Computed values

GW (G0W0 from PBEsol) run on scandium oxide (Sc2O3) [R-3c] finished: calculated energy gap = 6.44 eV [experiment: Sc2O3 (Ia-3): band gap 6.0 eV (approximate)]
WC run on SnIn [C2/m], lattice fixed to that of AgIn (remark: doubtful) finished: mean Fermi speed = 14.62 10⁵ m/s